DFT results

crystal; space group; functional; frequency of the highest optical mode at q = 0 neglecting LO–TO splitting [cm-1]
orthorhombic TaThN3; Pnma, #62; r2SCAN; 883
orthorhombic CrO2H; Pmn2_1, #31; r²SCAN+rVV10; 2400